Calculated properties

HSE06 (partly with r2SCAN force constants) + T-matrix and Boltzmann transport predicts that a Ta-on-C substitution (TaC) in 4H-SiC (4H phase, Ta displaced from the quasi-cubic C site into an interstitial-vacancy-like geometry, +3 charge state, without phonon-electron scattering, isotropic average) (remark: the same calculation in r2SCAN missed its lab check on dopants that give free carriers; the defect's scattering is probably a little low; rough, as it's largely extrapolated to long waves; from a small supercell, whose images affect the defect strongly) has a lattice thermal conductivity at room temperature for a defect concentration of 1 × 10²¹ cm⁻³ of 29.4 W/m·K.
PBEsol (partly with r2SCAN force constants) + T-matrix and Boltzmann transport gives a Be-on-Ga substitution (BeGa) in rhombohedral ZnInGaO4 (R3m) (ordered structure, charge state +1, phonon-carrier scattering neglected, directionally averaged) (remark: the same calculation in r2SCAN missed its lab check on dopants that give free carriers; the defect's scattering is probably a little low; the real, disordered material conducts heat much less well) a lattice thermal conductivity at room temperature for a defect concentration of 1 × 10¹⁷ cm⁻³ of 22.7 W/m·K, a 300 K lattice thermal conductivity at a defect density of 1E18 cm-3 of 22.6 W/m·K, a kL (300 K, defect conc. 1e19 cm⁻³) of 21.7 W/m·K, a phonon thermal conductivity at room temperature and a defect density of 1 × 10²⁰ cm⁻³ of 17.3 W/m·K and a lattice thermal conductivity at room temperature for a defect concentration of 1 × 10²¹ cm⁻³ of 10.0 W/m·K.
PBEsol (partly with r2SCAN force constants) + T-matrix and Boltzmann transport predicts that interstitial Cu in rutile SnO2 (P42/mnm) (charge +2, 1 unpaired electron, no free-carrier scattering, 1e20 defects/cm³, averaged over directions) (remark: the same calculation in r2SCAN missed its lab check on dopants that give free carriers; the defect's scattering is probably a little low; leaves out scattering by the defect's spin or reorientation) has a kL (T = 300 K, boundary scattering length 20 nm) of 8.36 W/m·K, a kL (T = 300 K, boundary scattering length 100 nm) of 13.4 W/m·K and a kL (T = 300 K, boundary scattering length 1000 nm) of 19.1 W/m·K.
PBEsol (partly with r2SCAN force constants) + T-matrix and Boltzmann transport predicts that Te at a substitutional site (TeGe) in alpha-Ge (charge state +1, 1 unpaired electron, free-carrier scattering neglected, defect concentration 1 × 10²⁰ cm⁻³) (remark: the same calculation in r2SCAN missed its lab check on dopants that give free carriers; leaves out scattering by the defect's spin or reorientation; from a small supercell, whose images affect the defect strongly; the host's gap nearly or wholly closes in this functional) has a kL (T = 300 K, boundary scattering length 20 nm) of 5.97 W/m·K, a kL (T = 300 K, boundary scattering length 100 nm) of 11.2 W/m·K and a kL (T = 300 K, boundary scattering length 1000 nm) of 19.2 W/m·K.
r2SCAN + T-matrix and Boltzmann transport gives a Ge-on-Zr substitution (GeZr) in m-ZrO2 (direction-averaged, at a neutral defect density of 1e20 cm^-3) (remark: this method missed its lab check; the host's anharmonic force constants fit less well than usual) a lattice thermal conductivity κL at room temperature in the mass-only approximation for defect scattering of 10.7 W/m·K and a lattice thermal conductivity at room temperature with defect scattering from force-constant changes only of 9.35 W/m·K.
PBEsol (partly with r2SCAN force constants) + T-matrix and Boltzmann transport predicts that a Si interstitial defect (Si_i) in bixbyite In2O3 (Ia-3) (defect charge +4, concentration 1e20 cm⁻³, carrier-phonon scattering not included) (remark: the same calculation in r2SCAN missed its lab check on dopants that give free carriers; the defect's scattering is probably a little low) has a lattice thermal conductivity at room temperature with defect scattering from force-constant changes only (defect mass neglected) of 8.11 W/m·K.
HSE06 (partly with r2SCAN force constants) + T-matrix and Boltzmann transport gives Se on Si's site in diamond cubic Si (Fd-3m) (neutral, 1e20 defects/cm³) (remark: the same calculation in r2SCAN missed its lab check; rough, as its electronic state depends on the k-points; the force constants are rough) a lattice thermal conductivity κL at room temperature in the mass-only approximation for defect scattering of 104 W/m·K and a lattice thermal conductivity at room temperature with defect scattering from force-constant changes only of 84.2 W/m·K.
PBEsol (partly with r2SCAN force constants) + T-matrix and Boltzmann transport predicts that interstitial Zn in BN (F-43m) (neutral) (remark: the same calculation in r2SCAN missed its lab check; rough, as it's largely extrapolated to long waves; from a small supercell, whose images affect the defect strongly) has a lattice thermal conductivity at room temperature for a defect concentration of 1 × 10²¹ cm⁻³ of 56.7 W/m·K.